Computed values

DFT (r2SCAN) run on Ti5Ga3(101) (space group I4/mcm), slab thickness = 8.9 Å finished: density of states within about 0.2 eV of the Fermi level = 0.654 states/eV per atom, spin polarisation near the Fermi level = 11.70 %, largest spin moment on one atom = 1.227 μB
hybrid DFT (HSE06) run on Sc4PdNi2Zn(10-10) (space group R-3m), slab thickness = 3.9 Å finished: density of states within about 0.2 eV of the Fermi level = 0.451 states/eV per atom